Computed values

Calculations on an O atom (in C3H9O3Si; bonded to O and C; accepting an H bond from O) of the adsorbed product of the step O-SiMe3* + O3 → O-SiMe2(OOOMe)* (earlier: SiMe3(NMe2) binds at O-H and loses NMe2 as HNMe2) on α-cristobalite SiO₂(101) surface with 4.9 single silanol groups per nm² (surface coverage 0.61 nm⁻²) with HSE06 ΔSCF on r2SCAN+rVV10 geometries (remark: its lab check passed, but had no case like this; the product may have lower forms; less sure, as electrons probably drifted into a level that the hole pulls down) yield a core-level O 1s binding energy (from the vacuum level of the adsorbate-free surface, calibrated to one measured line) of 540.27 eV and a core-level O 1s binding-energy shift (relative to the substrate's own line) of 2.32 eV.